| Compound | Space group | System | Theory | Remark | Mean atomic volume [A^3/atom] |
|---|---|---|---|---|---|
| SrCa2Au | P4mm | - | DFT (PBEsol) | - | 33.4 |
| In$_4$NPAs$_2$ | P3m1 | biaxial ε$_∥$ = +1.5%, (10$\bar{1}$0) plane | r2SCAN meta-GGA | - | 24.8 |
| Si$_2$SeS$_2$ | Cc | - | DFT (PBEsol) | doubtful | 27.6 |
| Nb$_2$TaAsSb$_2$ | Imm2 | - | HSE06 hybrid DFT | - | 19.7 |
| Ga$_2$Al$_2$P$_3$Bi | P3m1 | - | DFT (PBEsol) | - | 22.7 |
| Ta$_4$SiC$_2$As | P$\bar{6}$m2 | - | DFT-LDA | - | 13.4 |
| ScLuS$_2$F$_2$ | Imma | - | r2SCAN+SOC | - | 14.6 |
| W$_6$MoTa | Cmmm | - | PET-OMat-S (machine-learned potential) | - | 16.3 |
| Mg2ScSn | P4/mmm | - | r2SCAN+SOC | - | 21.7 |
| NaCO3 | R-3c | - | MS2 | - | 12.4 |
| Al$_2$TaTi$_3$C$_2$ | P3m1 | - | HSE06 hybrid DFT | - | 13.8 |
| Cu$_3$Ni$_2$Mg | P6/mmm | - | DFT (PBEsol) | - | 12.9 |
| InGa2AlSb4 | P-42m | +1% biaxial strain in the (001) plane | r2SCAN meta-GGA | - | 30.8 |
| ScZrZn2 | Amm2 | - | BEEF-vdW | - | 19.3 |
| Zn$_2$In | I4/mmm | - | r2SCAN+SOC | - | 18.2 |
| Pd$_4$W | I4/m | - | r2SCAN meta-GGA | - | 14.8 |